## Si(100)(2×1) with two H atoms per dimer (one on each Si), etch step (*Si)2(*SiH)Si• + IF5(g) → (*Si)2(*SiH)SiF + IF4(g) (the dangling bond taking F from IF5), 1.18 nm² cell
r2SCAN+rVV10 results
remark: this method missed its lab check on barriers; semilocal DFT tends to lower or remove radicals' barriers
E(TS) − E(adsorbed reactants): 0.21 eV
transition-state energy relative to the separated reactants: -0.13 eV

## β-Si3N4(0001) with a mixed termination of 6.0 NH2 nm⁻² and 6.0 NH nm⁻², etch step (*N)2(*NH)SiBr + HF(g) + H2O(g) → (*N)2(*NH)SiF + HBr(g) + H2O(g) (HF replacing Br, with H2O as the proton's relay), 1.50 nm² cell
RPBE//r2SCAN+rVV10 results
remark: r2SCAN+rVV10 missed its lab check on barriers; a higher saddle may lie on the way; a proton is already shared or passed in the adsorbed state; the saddle covers only part of the step
E(TS) − E(adsorbed reactants): 1.45 eV

## fluorine-terminated (0001) surface of α-quartz SiO2 (9.7 F atoms per nm²), etch step (*O)SiF3 + HF(g) + NH3(g) → *OH + NH3(g) + SiF4(g) (HF breaking the last Si-O back bond, with NH3 as the proton's relay; once the site has reacted with 1 HF), 1.44 nm² cell
HSE06-D3(BJ)//r2SCAN+rVV10 results
remark: r2SCAN+rVV10 missed its lab check on barriers; a barrierless path may exist
barrier height referenced to an intermediate: 0.79 eV
transition-state energy relative to the separated reactants: -0.19 eV
transition-state energy relative to the adsorbed products: 1.03 eV
largest forward energy span between any two states of the reaction profile, including desorption: 1.13 eV

## H-Ge(111) surface with each top Ge atom singly terminated, etch step (*Ge)SiI3 + HCl(g) → *GeH + SiI3Cl(g) (HCl breaking the last Si-Ge back bond), 1.25 nm² cell
r2SCAN+rVV10 results
remark: this method missed its lab check on barriers
E(TS) − E(adsorbed reactants): 2.01 eV
transition-state energy relative to the separated reactants: 1.78 eV
transition-state energy relative to the adsorbed products: 2.35 eV
largest forward energy span between any two states of the reaction profile, including desorption: 2.01 eV